LAK ΔSCF on r²SCAN geometries gives a Ti atom (bonded to 5 N at 2.05 to 2.16 Å; 2.1 Å from the defect's centre; in the electrode's outer plane) at an O vacancy (2.0 Å into the monoclinic HfO2(010) from the electrode's outer plane) in a stack of monoclinic HfO₂(010) sandwiched between TiN(001) electrodes (remark: atoms' shifts narrowly missed their lab check; one small model of the interface; the stack has a lower, rebuilt form) a change in the same atom's Ti 2p binding energy on introducing the defect of -0.30 eV.
r²SCAN ΔSCF gives a substitutional Ge impurity at the Ti site in anatase TiO₂ (space group #141) (charge 0, atom: Ti with 6 O at 1.91 to 2.03 Å, 3.0 Å from the defect) (remark: such values missed their lab check, which had only other elements) a Ti 2p core-level shift (CLS) referenced to the ideal bulk crystal of -0.04 eV, an initial-state term of ΔE_B(Ti 2p) (defective minus perfect crystal) of -0.03 eV and a core-hole screening component of the titanium 2p XPS chemical shift vs. the defect-free crystal of -0.01 eV.